Simulation summary

One impact of a neutral 25 eV Ar atom on Si0.5Ge0.5(100)-(2×1), with one Cl on each dimer atom (incident along the normal, aimed at a point 0.1 Å from the middle of the widest gap between the top atoms, on a line that passes 1.85 Å from Ge 1.2 Å below the top and 0.23 Å from Ge 2.5 Å below the top, slab at 0 K, depths below the host's highest atom, negative above it) was studied in r²SCAN molecular dynamics (remark: one trajectory, not a mean), where its depth of the projectile (at 237.8 fs) equals -4.59 Å.
Al on Zr's site paired with interstitial Zr in Zr4Al3 (P6/mmm) (lowest such form found) was studied in r2SCAN meta-GGA, where its relaxation volume (112-site supercell) equals 20.1 Å³.